Simulation summary

crystal & symmetry & system & functional & DOS within ~0.4 eV of EF [states/eV per atom] \\
\hline
Nb3Te4 & P63/m & Au substituting for Nb, 1 in 12 & rev-vdW-DF2 & 0.458 \\